Calculated properties

Task: estimate the DFT-r2SCAN result for the radium magnesium tungsten oxide Ra<sub>2</sub>MgWO<sub>6</sub> (Fm-3m).
Answer: net magnetization 0.0 μ_B/atom